Simulation summary

formula, space group, theory, offset of the smallest direct gap above the band gap calculated with PBEsol-1/2 [eV]
gallium(III) telluride (Ga2Te3), "Cc, #9", PBEsol-1/2, 0.11
Cd1 Hg1 Se1 Te1, "R3m, #160", PBEsol-1/2, 0.00